First-principles data

hexagonal Ge2 Pd6 Si1 (P$\bar{6}$) by DFT (PBE) → atomic volume 15.2 Å^3/atom
trigonal scandium copper gallium oxide ScCu$_2$GaO$_4$ (P$\bar{3}$m1) by DFT-LDA → atomic volume 11.4 Å^3/atom
rhombohedral Al1 B1 N2 (R3m), +1% biaxial strain in the (0001) plane by DFT (PBE) → atomic volume 8.5 Å^3/atom
B2 CoAl (Pm-3m) by DFT (PBE) → atomic volume 11.6 Å^3/atom